Calculated properties

4H-SiC, selenium incorporated on the carbon sublattice, 4H structure, h site of the C sublattice, defect charge +2, scattering by free carriers omitted, mean over directions
functional: PBEsol (partly with r2SCAN force constants) + T-matrix and Boltzmann transport
remark: the same calculation in r2SCAN missed its lab check on dopants that give free carriers; the defect's scattering is probably a little low
lattice thermal conductivity at 300 K (1e17 defects/cm³): 422 W/(m K)
lattice thermal conductivity at 300 K (1e18 defects/cm³): 398 W/(m K)
lattice thermal conductivity at 300 K (1e19 defects/cm³): 309 W/(m K)
lattice thermal conductivity at 300 K (1e20 defects/cm³): 166 W/(m K)

Al(CH3CH(CH2)CH3)2(dmap) adsorbed on Al-terminated θ-CuAl2(001), dmap: 1-dimethylamino-2-propoxide
functional: detailed balance with unit sticking on optB88-vdW//rev-vdW-DF2
remark: the same calculation in rev-vdW-DF2 missed its lab check on binding energies
log10 of the desorption rate constant in s⁻¹ (200 °C): -1.2
log10 of the desorption rate constant in s⁻¹ (300 °C): 2.3
log10 of the desorption rate constant in s⁻¹ (400 °C): 4.8

Ni solute at the Rh Σ5(310)[001] STGB (fcc), 1.09 solute atoms/nm²
functional: r2SCAN
remark: this method missed its lab check
segregation energy from its most stable site in bulk Rh (negative if bound) (most stable site): -0.16 eV

N at the coincidence interface of Rh(111) with N-terminated wurtzite AlN(000-1), one solute atom per 0.75 nm², matched at 4:3 surface cells, rotated by 30°, AlN strained by -0.1% and -0.1%
functional: r2SCAN
remark: this method missed its lab check; an idealized interface, with no sites tried inside the AlN; includes a transfer of charge that parted faces wouldn't have
Rice-Wang change in the work of separation per solute atom (negative if embrittling) (solute on the AlN fracture surface): -0.99 eV
change in the work of separation per area (solute on the AlN fracture surface): -0.21 J/m²

atomic S adsorbed on bare CoSi2(111), ending in a Si-Co-Si trilayer, θ = 0.91 nm⁻²
functional: r2SCAN+rVV10
remark: a bond of the surface opens
net Bader charge on the adsorbate: -1.21 e
work function change on adsorption: -0.09 eV
magnitude of the adsorbate's Hirshfeld spin moment: 0.00 μB

Ge (Fd-3m) with Al on 3.12% of the Ge sites (1.4×10²¹ cm⁻³), periodic array of neutral dopants, at the undoped r2SCAN lattice
functional: r2SCAN
mean linear lattice strain if the cell were freed: 0.091 %
linear lattice strain per dopant density: 0.67 Å³

the gas-phase protolysis TaCl5 + HI → TaCl4I + HCl
functional: ωB97X-D3(BJ)
Ta-Cl distance (reacting bond in the first reactant): 2.27 Å
Ta-Cl Mayer bond order (reacting bond in the first reactant): 1.22
Hirshfeld charge on the Ta in the first reactant: 0.61 e
H-I distance (reacting bond in the second reactant): 1.61 Å
H-I Mayer bond order (reacting bond in the second reactant): 0.99

theta-TaN in P-6m2
functional: r2SCAN + Boltzmann transport
remark: this method missed its lab check
phonon-limited resistivity at 673 K (along a): 69.1 μΩ cm
phonon-limited resistivity at 673 K (along c): 129 μΩ cm
phonon-limited resistivity at 673 K (averaged over directions): 81.8 μΩ cm

bixbyite In2O3, lithium incorporated on the indium sublattice, 6-fold O-coordinated In site, mean distance 2.19 Å, total magnetic moment 1 μB for q = +1 and 0 μB for q = 0
functional: DD-r2SCAN
remark: the same atoms are lower as another defect; the carrier changes its orbital on the way; the host also self-traps holes; from an extrapolated curve; such barriers missed their lab check, and real ones can be far lower
classical capture barrier from the configuration-coordinate curves (hole capture at charge 0): 0.00 eV

polar orthorhombic HfO2 in Pca21, nitrogen incorporated on the oxygen sublattice next to silicon incorporated on the hafnium sublattice, most favourable atomic arrangement for each defect charge
functional: DD-r2SCAN
remark: its two charges lie on unlike sites or axes; not checked against measurements
transition level above valence band (+1/-1): 2.69 eV
pressure coefficient of the transition level's height above the valence band (+1/-1): 6 meV/GPa
pressure coefficient of the transition level's depth below the conduction band (+1/-1): 5 meV/GPa

loss of one O atom from adsorbed WOI3 to the surface, forming WI3* and O*, on Si-terminated WSi2(112) in the tetragonal phase
functional: RPBE//rev-vdW-DF2
remark: this method puts whole depositions too far uphill; the surface itself rearranges
reaction energy (each species adsorbed separately): -1.15 eV

an O vacancy near the interface of amorphous HfO2 on amorphous In3GaZn2O8, 1.2 Å into the amorphous In3GaZn2O8 from interface 1, total charge 0, reaction: the O vacancy + H2 → 2 H on its cations
functional: r2SCAN + harmonic transition-state theory
remark: one path at one site in one model; only H's modes are counted; no tunnelling; not checked against measurements
kinetic isotope effect on the forward rate, hydrogen over deuterium (at 125 °C): 2.1
kinetic isotope effect on the forward rate, hydrogen over deuterium (at 400 °C): 1.9
kinetic isotope effect on the reverse rate, hydrogen over deuterium (at 125 °C): 1.1
kinetic isotope effect on the reverse rate, hydrogen over deuterium (at 400 °C): 1.2